Q: What does GGA-PBEsol give for S_{Sb} in In2PSb (R3m) (sublattice concentration 1/7)?
A: The a-axis lattice constant is 4.357 Å, the unit cell dimension c is 21.50 Å, the average nearest-neighbor distance at the 4-coordinate dopant site is 2.642 Å and the relative change in volume per atom is -1.334 %.

Q: What does rSCAN give for ZnNi2O4 (Fd-3m)?
A: The atomic volume is 9.8 Å³/atom.

Q: What does SevenNet-0 (machine-learned potential) give for PtNiAl2 (I4/mmm)?
A: The bulk modulus B_0 is 160 GPa.

Q: What does r²SCAN give for a (110)-oriented rock-salt RbBr surface (d_slab = 7.4 Å)?
A: The surface energy γ is 0.23 J m-2.

Task: estimate the GGA-PBE result for a sheet of PbSnBr4 (remark: doubtful: a reported test of magnetic order or of stability may not show what is said of it).
Answer: a-axis lattice constant 4.432 Å and length of lattice vector b 7.676 Å

Task: estimate the GGA-PBEsol result for a (100)-oriented Pt3Pd2 surface (C2/m) (d_slab = 12.0 Å).
Answer: mean density of states in a window of roughly ±0.2 eV centred on E_F 1.788 states/eV per atom

Q: What does GGA-PBEsol give for the (110) surface of MgCdS2 (P4/mmm) (15.9 Å film)?
A: The surface energy γ is 0.40 J m-2.

Task: estimate the revPBE result for neutral V_{Ge} (site 5 of 7) in Ge7Si3 (R3m) (Ge-rich limit, 40-atom supercell) (remark: doubtful: it includes the strain energy of another functional's geometry).
Answer: formation enthalpy 1.84 eV